According to r2SCAN, neutral Li_i in Ga5AlPSb5 (#1) (supercell of 24 atoms) has a maximum atomic displacement in the host lattice of 0.126 Å. At the PBEsol level, neutral O_i in CoHfF6 (#148) (supercell of 32 atoms) shows a maximum atomic displacement in the host lattice of 2.168 Å. At the r2SCAN level, a neutral Li interstitial in Sc3Cd2InO8 (Cm) (28-atom cell) shows a maximum atomic displacement in the host lattice of 0.250 Å. According to r2SCAN, neutral C_i in YRhNiB2C (#119) (supercell of 30 atoms) has a maximum atomic displacement in the host lattice of 0.203 Å.